With HSE06@PBE, we obtain for Cd10SSe9 [Cm, no. 8] (+3% shear strain between [010] and [100]) a theoretical minimum direct band gap of 1.361 eV.